{"formula": "calcium lead platinum oxide CaPb₂PtO₆", "sg": "Cmmm", "xc": "DFT-r2SCAN", "electrons per atom (filled shells, O 2p)": 5.0, "band centre from the Fermi level (filled shells, O 2p) [eV]": -3.78}